When the reactant complex of the gas-phase ligand exchange Ir(Me-amd)(CO)2 + AlH3 → IrH(CO)2 + AlH2(Me-amd) (singlet; Me-amd: N,N'-dimethylacetamidinate) is calculated with PW6B95-D3(BJ)//ωB97X-D3(BJ) (remark: not checked against measurements), the ΔH_298 with respect to the isolated reactants is -104.8 kJ mol⁻¹.

We ran DFT-HSE06 on an As dangling bond (backed by one Al, one Ga and one In) with added NH2 near the interface of Al2O3 on As-terminated In0.5Ga0.5As(001) (1.1 Å into the In0.5Ga0.5As from interface 1, the upper As-terminated (001) face of In0.5Ga0.5As against Al2O3) (remark: one site in one model; shallow levels aren't counted; a lower structure may be missing; the passivant also bonds to other atoms) and found that its q (E_VBM ≤ E_F ≤ E_CBM, In0.5Ga0.5As) is 0.00 e.

We ran HSE06 ΔSCF on r2SCAN+rVV10 geometries on a C atom (in a molecule with no bond to the surface; bonded to 3 H and C; one of 3 alike) of intact adsorbed (3-aminopropyl)triethoxysilane on (0001) face of beta-Si3N4 bearing 6.0 NH2 and 6.0 NH species per square nanometre (coverage 0.67 per nm²) (remark: not checked against measurements) and found that its core-level C 1s binding-energy shift (relative to C bonded to 3 H and C in gaseous APTES) is -0.83 eV.

When a bilayer of PtSSe (Se-Pt-S from the bottom) on GaS midway between AbbA BcA and AbbA CaB stacking (sites lettered from the bottom, anions in capitals, strained to a common lattice) is calculated with optB86b-vdW (remark: not checked against measurements; sensitive to the choice of valence shells), the stacking energy relative to AbbA BcA is 11.99 meV per unit cell and the interlayer separation measured between the facing planes of atoms is 3.234 Å.

When a substitutional Tc impurity (Tc_C) in diamond (carbon) (charge +1, spin 1, about Td symmetry, nucleus: C with 4 C at 1.53 to 1.55 Å, 4.39 Å from the atom with the most spin, mean of 12 alike) is calculated with DFT-HSE06, the ¹³C hyperfine A-tensor eigenvalue closest to zero is 0.00 MHz, the intermediate-magnitude principal value of the ¹³C hyperfine tensor is 0.03 MHz, the ¹³C hyperfine principal value A_zz (largest in magnitude) is 0.68 MHz and the core-polarization correction to the ¹³C Fermi-contact hyperfine coupling is 0.01 MHz.

When interstitial H in BN [F-43m] (charge 0, C3v symmetry) is calculated with RPBE at r2SCAN's lattice, the H–N bond length at the defect (96-site supercell, single k-point) is 1.043 Å and the H···N distance from the defect's H to the nearest acceptor it faces (96-site supercell, single k-point) is 2.051 Å.

We ran ωB97X-D3(BJ) on the homogeneous gas-phase protolytic reaction between SiF4 and CH3CH2OH producing SiF3OCH2CH3 and HF and found that its length of the newly formed Si–O bond in the first product is 1.60 Å, its BO_Mayer(Si–O) of the new bond in product 1 is 1.30, its net atomic charge of Si in the first product by Hirshfeld partitioning is 0.64 e, its d(H–F) of the new bond in the second product is 0.93 Å and its H-F Mayer BO (bond formed, product 2) is 0.97.

We ran RPBE//rev-vdW-DF2 on the reaction Ir(C2H4)2(Cp)* → Ir(C2H4)(Cp)* + C2H4* on Ir(211) precovered with 4.4 CO per nm² (1.82 nm² cell) (remark: an adsorbate's ring lies on the surface, and has nearly left its metal; the barrier may be far too high, as the path may not begin at the reactant's lowest pose) and found that its energy barrier for the surface reaction from the adsorbed initial state is 1.16 eV and its E_a,rev (from separately adsorbed products) is 2.42 eV.

When Ca on Ga's site next to Mn on Ga's site in wurtzite GaN [P63mc] (charge -1, spin 2, about Cs symmetry, nucleus: Ga with 4 N at 1.90 to 1.96 Å, 3.29 Å from the atom with the most spin, mean of 2 alike) is calculated with DFT-HSE06 (remark: the isotropic part lacks core polarization), the isotropic hyperfine parameter a(⁶⁹Ga) is 11.0 MHz and the axial hyperfine coupling constant b of ⁶⁹Ga (with A∥ = a + 2b) is 0.71 MHz.

We ran PBEsol (partly with r2SCAN force constants) + T-matrix and Boltzmann transport on O incorporated on the Sb sublattice (O_Sb) in gallium antimonide-I (charge -1, O relaxed off the site, no free-carrier scattering, 1e20 defects/cm³) (remark: the same calculation in r2SCAN missed its lab check on dopants that give free carriers; the defect's scattering is probably a little low; from a small supercell, whose images affect the defect strongly; the host's gap nearly or wholly closes in this functional; sensitive to a small gap between the defect's levels) and found that its lattice thermal conductivity at 300 K with a boundary scattering length of 20 nm is 2.54 W/(m·K), its lattice thermal conductivity at 300 K with a boundary scattering length of 100 nm is 4.11 W/(m·K) and its lattice thermal conductivity at 300 K with a boundary scattering length of 1000 nm is 6.25 W/(m·K).

When a surface O atom (bonded to 3 Ru, and to W of the adsorbate; 0.1 Å above the adsorbate-free surface's top heavy atom) beside intact adsorbed WCl5 on (2×2)-O/Ru(0001) (0.25 ML, hcp hollow) (coverage 0.99 per nm²) is calculated with r2SCAN ΔSCF on r2SCAN+rVV10 geometries (remark: its lab check passed, but had no case like this), the binding energy of the O 1s photoemission line (zero at the Fermi level, calibrated using one measured line) is 531.00 eV.

When the product complex of the gas-phase protolysis Hf(N(CH3)2)3Cp + N2H4 → Hf(N(CH3)2)2(NH2NH)Cp + HN(CH3)2 (singlet) is calculated with r2SCAN-D4//ωB97X-D3(BJ) (remark: not checked against measurements), the ΔH_298 with respect to the isolated reactants is -56.8 kJ mol⁻¹.

We ran PW6B95-D3(BJ) on a saddle from the learned potential OrbMol-v2 on the gas-phase ligand-exchange reaction IrH(CO)4 + SiH3N(CH3)2 → Ir(N(CH3)2)(CO)4 + SiH4 (remark: not checked against measurements; DFT didn't confirm this saddle) and found that its electronic energy of the singlet transition state relative to the separated reactants is 232.0 kJ mol⁻¹.

When the reaction Si2H6* → 2 SiH3* on Ni/Si-terminated NiSi(111) precovered with 1.3 iPr-amd per nm² (1.54 nm² cell, iPr-amd: N,N'-diisopropylacetamidinate) is calculated with harmonic transition-state theory on optB88-vdW//rev-vdW-DF2 (remark: the same calculation in rev-vdW-DF2 missed its lab check on clean surfaces' barriers; an adsorbed state may be short-lived), the log10(k_1/s⁻¹), forward step, T = 200 °C is 2.1, the log10(k_1/s⁻¹), forward step, T = 300 °C is 3.6 and the log10(k_1/s⁻¹), forward step, T = 400 °C is 4.6.

We ran r2SCAN on r2SCAN+rVV10 geometries on a freestanding (110)-oriented rutile SnO2 (P42/mnm) film 6 cation layers thick (2×1 cell, bare, doped with 1 Zn for Sn and 1 O vacancy per 43 Å² cell, dopants in the second cation layer) (remark: the same calculation in r2SCAN+rVV10 missed its lab check) and found that its Zn dopant segregation energy from the center of the film (negative favors segregation) is -0.095 eV per Zn.

We ran RPBE on N diffusion along the coincidence interface of Ru(0001) with Si-terminated 3C-SiC(111) (matched at 4:3 surface cells, rotated by 30°, SiC strained by 1.4% and 1.4%) (remark: the same calculation in r2SCAN missed its lab check; an idealized interface) and found that its interstitial N E_m ∥ [2-1-10] is 1.69 eV and its interstitial N E_m ∥ [01-10] is 1.69 eV.

When vanadium incorporated on the La sublattice in hexagonal lanthanum oxide [P-3m1, No. 164] (net spin 0 μB at charge +2 and 1 μB at charge +1) is calculated with DD-r2SCAN (remark: such values missed their lab check), the vertical PL energy, conduction band electron captured by the defect at q = +2 is 1.80 eV and the E_abs for electron photoemission to the conduction band from q = +1 (vertical) is 4.69 eV.

When an O atom (neighbours Zn at 2.03 Å (which has 5 O), In at 2.04 Å (4 O), In at 2.13 Å (5 O); 2.52 Å from the defect) at an O vacancy (charge +2; the missing O was bonded to 3 In; nearest metals In at 2.2 Å, In at 2.3 Å, In at 2.6 Å, Ga at 3.3 Å and Zn at 3.7 Å) in a-InGaZnO4 at a low density of 4.75 g/cm³ (1 eV broadening, energy scale calibrated to ZnO's measured peak) is calculated with LAK with a full core hole on r2SCAN geometries (remark: such values missed their lab check; a learned potential made the glass; includes a lasting rearrangement of the glass), the X-ray absorption onset E_onset at the O K edge (0.25 Mb criterion) is 529.98 eV, the normalized first moment of the O K-edge XAS spectrum over 528–548 eV is 538.07 eV, the E_peak (O K-edge XAS, peak 1 of 5) is 530.3 eV, the energy of the 2nd of 5 maxima in the oxygen K-edge X-ray absorption spectrum is 532.2 eV, the oxygen K-edge NEXAFS peak position (3rd peak out of 5) is 533.5 eV and the E_peak (O K-edge XAS, peak 4 of 5) is 536.1 eV.

When a shorted capacitor of polar (Pca21) Hf0.5Zr0.5O2 (001) between V-ended VN(111) electrodes (8 cation planes thick, ordered alloy, rock-salt VN strained to fit the film, abrupt single-domain model, polarization counted from cubic fluorite, polarized from bottom to top, with one O moved from the film's outermost layer into the electrode at the top interface, one per 79 Å², neutral cell, planes counted from the interface that the polarization points away from) is calculated with r2SCAN+rVV10 (remark: not checked against measurements; an electrode reconstructed; the vacancy moved or changed its form; the defect may be spread over several sites), the mean net Bader charge on the cations of cation layer 1 is 2.36 e, the mean net Bader charge on the cations of cation layer 2 is 2.67 e, the mean net Bader charge on the cations of cation layer 3 is 2.67 e, the mean net Bader charge on the cations of cation layer 4 is 2.67 e, the mean net Bader charge on the cations of cation layer 5 is 2.67 e and the mean net Bader charge on the cations of cation layer 6 is 2.67 e.

We ran DFT-r2SCAN on O incorporated on the As sublattice next to Mg incorporated on the Ga sublattice (O_As–Mg_Ga) in zincblende gallium arsenide [F-43m, No. 216] (charge -2, Cs symmetry, atom: the defect's O, with 2 Ga and 1 Mg as neighbours) and found that its Einstein wavenumber ν̃_E in the stiffest direction with the remaining atoms held fixed is 508 cm-1, its Einstein wavenumber along the intermediate principal axis (all other atoms fixed) is 440 cm-1 and its Einstein wavenumber along the softest principal axis (all other atoms fixed) is 213 cm-1.

When one impact of a neutral 50 eV Ar atom on p(2×2)-reconstructed clean Ge(100) with buckled dimers (incident along the normal, on a line that passes 0.78 Å from Ge 3.0 Å below the top and 1.28 Å from Ge 4.4 Å below the top, slab at 0 K, depths below the host's highest atom, negative above it) is calculated with r2SCAN molecular dynamics (remark: one trajectory, not a mean), the projectile depth at 26.7 fs is 1.62 Å, the projectile depth at 30 fs is 1.98 Å, the projectile depth at 89.8 fs is 2.51 Å, the projectile depth at 218.1 fs is 4.30 Å, the projectile depth at 419.1 fs is 1.14 Å and the projectile depth at 608.1 fs is -2.18 Å.

We ran harmonic transition-state theory on r2SCAN+rVV10//rev-vdW-DF2 on the reaction Ni(dmap)2* → Ni(dmap)* + dmap* on Al-terminated NiAl(100) (dmap: 1-dimethylamino-2-propoxide) (remark: the same calculation in rev-vdW-DF2 missed its lab check on barriers) and found that its log10 of the site-normalized backward rate constant in s⁻¹ at unit coverages, 300 °C is 4.0 and its log10 of the reactive sticking coefficient at 300 °C is 0.0.

When one impact of a neutral 50 eV Ar atom on Si(100)-(2×1) surface with all dimers doubly occupied by F (one per dimer atom) (incident along the normal, on a line that passes 1.28 Å from F 1.5 Å above the top and 1.26 Å from Si at the top, slab at 0 K, at the moment of the greatest force on the projectile) is calculated with PBEsol on r2SCAN geometries (remark: not checked against measurements; one trajectory, not a mean), the system potential energy measured from that of the unperturbed target and the free projectile is 18.30 eV.

When the reaction Si-H + H2 → Si-H + H2 of one molecule with one Si-H bond in SiN:H (Si-rich, amorphous, H content 13 at.%, model Si52N56H16) (at one 1.48 Å bond picked for a low product, with the attacked Si bonded to 2 H and 2 N, and the leaving H to 1 Si) is calculated with r2SCAN on r2SCAN+rVV10 geometries (remark: barely checked against measurements; the glass is a bond-switching model; other bonds change too; probably about 0.2 eV too low, to judge by coupled cluster on molecules), the energy of the transition state with respect to the separated reactants (free molecule and glass) is 2.60 eV and the E_act with respect to the molecule's most favorable state next to the bond is 2.51 eV.

When a surface Hf atom (bonded to 4 F and O, and to N of the adsorbate; 0.1 Å above the adsorbate-free surface's top heavy atom) beside intact adsorbed Hf(NEtMe)4 on fluorinated (-111) facet of m-HfO2 (θ_F = 18.3 nm⁻²) (coverage 0.76 per nm²) is calculated with r2SCAN ΔSCF on r2SCAN+rVV10 geometries (remark: its lab check passed, but had no case like this; the surface is metastable, as it has a lower form; a bond of the surface opens; less sure for a transition metal in a compound), the ΔBE_initial(Hf 4f7/2) vs. substrate peak is 0.04 eV.

We ran HSE06 on r2SCAN geometries on Ge-doped AlAs (F-43m, 6.25% of As sites substituted, 1.4×10²¹ cm⁻³) (periodic array of neutral dopants, at the undoped r2SCAN lattice, no spin-orbit coupling) (remark: this method missed its lab check; the mass is rough, as the band is strongly mixed) and found that its hole Drude effective mass is 0.526 m0 and its bare free-carrier plasmon energy is 1.89 eV.

When the product complex for the gas-phase ligand-exchange reaction WH(CH3)5 + BH3 → WH2(CH3)4 + BH2CH3 (singlet) is calculated with ωB97X-D3(BJ), the d(B–C) for the bond formed by the reaction is 1.57 Å and the boron-carbon bond order from Mayer analysis for the bond that the reaction forms is 1.26.

When a substrate-free layer, 2.95 nm thick, parallel to the (001) plane of niobium arsenide (NbAs) [I41md, No. 109] (20 atomic layers, unlike faces with the top one Nb-terminated) is calculated with DFT-r2SCAN (remark: this method missed its lab check on elements' work functions; magnetic here, unlike the bulk, perhaps spuriously), the electron work function W, mean of the top and bottom sides is 4.45 eV.

We ran BEEF-vdW on rev-vdW-DF2 geometries on an ordered monolayer of the alcohol C4H10O (R-OH → RO* + H*, R = butyl, H* on a surface anion) on bare tetragonal SrTiO3(001), TiO2-ended (3.3 molecules per nm², 1 per cell) (remark: not checked against measurements) and found that its monolayer formation energy per molecule from the uncoated substrate and the vapor (negative values favorable) is -1.40 eV.

When the entrance-channel complex of the gas-phase MoHCl3 + AlH3 → MoH2Cl2 + AlH2Cl exchange reaction (triplet) is calculated with ωB97X-D3(BJ), the d(Al–Cl) for the bond formed by the reaction is 3.77 Å and the aluminum-chlorine bond order from Mayer analysis for the bond that the reaction forms is 0.00.

When an O atom (bonded to 3 Ga; 2.97 Å from the defect) at an O vacancy holding one H (charge +1; as H on metal; the missing O was bonded to 3 Ga; nearest metals Ga at 1.7 Å, Ga at 1.9 Å, Ga at 2.8 Å, Ga at 2.9 Å and Ga at 3.2 Å) in am-Ga2O3 is calculated with LAK on r2SCAN geometries (remark: such values missed their lab check; a learned potential made the glass), the ¹⁷O quadrupole coupling constant (C_Q) is 5.86 MHz.

When Hf0.25Zr0.75O2:Ti (3.12 cat%) in the monoclinic P21/c phase (stress-free, one quasi-random Zr24Hf7TiO64 cell) is calculated with DFT-PBEsol (remark: not checked against measurements), the shortest cell edge in the pseudocubic setting is 5.111 Å, the pseudocubic lattice parameter b_pc, with a_pc ≤ b_pc ≤ c_pc is 5.194 Å and the longest pseudocubic lattice parameter is 5.284 Å.